DFT results

Task: estimate the r2SCAN meta-GGA result for a (1 0 0) slab of LaAuInGa2 (Imm2) (6.5-Å-thick slab).
Answer: E_vac − EF 3.93 eV

Q: What does DFT (PBEsol) give for a (1 1 0) slab of Ni4ZnAl3 (P4/mmm) (8.1-Å-thick slab)?
A: The E_vac − EF is 4.86 eV.

Q: What does HISS give for a film with its surfaces parallel to the (010) planes of Nb2C (ca. 8 Å thick, outermost niobium exchanged for zirconium)?
A: The E_vac − EF is 2.84 eV.

Task: estimate the BEEF-vdW result for a film with its surfaces parallel to the (001) planes of TiTa2Ge6 (thickness ≈ 14 Å, indexed as {0001} in the underlying hexagonal cell, Mo substituted for the outermost Ta).
Answer: E_vac − EF 4.62 eV

Q: What does r2SCAN meta-GGA give for the (100) surface of Ta5Ru (C2/m) (19.4 Å film)?
A: The E_vac − EF is 4.01 eV.

Task: estimate the DFT (PBEsol) result for a (0 1 0) slab of CrPtNi3 (C2/m) (5.4-Å-thick slab).
Answer: E_vac − EF 4.97 eV

Task: estimate the HSE06 hybrid DFT result for a (1 0 1) slab of CuAu-type NbIr (4.6-Å-thick slab) (remark: doubtful: the cells may differ in a second way, such as a distortion that only some of them made, so their differences needn't come from the stated change).
Answer: E_vac − EF 4.35 eV

Task: estimate the DFT (PBEsol) result for a (11-20) slab of Y4PdCu2Zn (R-3m) (7.3-Å-thick slab).
Answer: E_vac − EF 3.35 eV

Q: What does DFT (PBEsol) give for a neutral Cr-on-Li antisite in a sheet of LiCrBr4 (36-atom cell)?
A: The E_vac − EF is 5.04 eV.

Task: estimate the rev-vdW-DF2 result for the (110) surface of Mg3Au4Zn (P4/mmm) (9.2 Å film).
Answer: E_vac − EF 4.53 eV

Task: estimate the OFR2 result for a film with its surfaces parallel to the (10-10) planes of Pd6Sn2Si (thickness ≈ 12 Å, indices referred to the ordered cell).
Answer: E_vac − EF 4.57 eV

Q: What does r2SCAN+rVV10 give for a (1 1 0) slab of CsCl-type ScIr (11.3-Å-thick slab)?
A: The E_vac − EF is 4.31 eV.